Calculated properties

gallium nitride (GaN), As interstitial defect, q = +3 by PBEsol (remark: rough, as an atom is too loosely held to be harmonic) -> k_stretch(As–N) for the nearest N 17.7 eV/Å², k_stretch(As–N) for the 2nd closest N atom to As 2.3 eV/Å², spring constant for stretching between arsenic and the 3rd closest nitrogen atom 0.2 eV/Å², bond-stretching force constant k between As and its 4th closest N atom -0.2 eV/Å², k_stretch(As–Ga) for the 2 nearest Ga atoms 8.1 eV/Å², spring constant for stretching between arsenic and the 3rd closest gallium atom 8.2 eV/Å²